DFT results

Calculations on LaLiCdAs2 [P3m1] with r2SCAN0 yield a computed VBM–CBM gap of 2.2 eV.